DFT results

Q: What does HSE06 give for Y on a lattice site in germanium-I (charge -1, Y relaxed off the site) (remark: from a small supercell, whose images affect the defect strongly; rough, as an atom is too loosely held to be harmonic)?
A: The stretching force constant between Y and Ge (the 3 nearest Ge among the neighbors of Y and of its starting site) is 5.3 eV/Å² and the stretching force constant between Y and Ge (the 4th nearest Ge among the neighbors of Y and of its starting site) is 4.1 eV/Å².